Crystal & Symmetry & Method & Computed band gap [eV] \\
\hline
Sr2MgH2O2 & I4/mmm & HSE06 hybrid DFT & 4.32 \\
tetragonal ZnCuAgSiTe4 & I-4 & HSE06 hybrid DFT & 1.01 \\